cyclo-CH₂CH₂CH₂CH₂CH₂/CoSi₂(110) (Co/Si termination); rev-vdW-DF2; zero-point energy change on adsorption (ΔZPE): -0.03 eV; q_ads (Bader): -0.02 e; ΔΦ (after minus before adsorption) at one adsorbate per 1.21 nm²: -0.39 eV; maximum harmonic vibrational wavenumber of the adsorbate: 2998 cm-1
adsorbed CH₂CNH on Al-terminated NiAl(100); rev-vdW-DF2; zero-point energy change on adsorption (ΔZPE): 0.1 eV; q_ads (Bader): -1.65 e; ΔΦ (after minus before adsorption) at one adsorbate per 1.0 nm²: -0.25 eV; maximum harmonic vibrational wavenumber of the adsorbate: 3286 cm-1
MeCpH on Ir(100), MeCpH: 1-methylcyclopentadiene; rev-vdW-DF2; zero-point energy change on adsorption (ΔZPE): 0.01 eV; q_ads (Bader): -0.16 e; ΔΦ (after minus before adsorption) at one adsorbate per 1.19 nm²: -0.82 eV; maximum harmonic vibrational wavenumber of the adsorbate: 3007 cm-1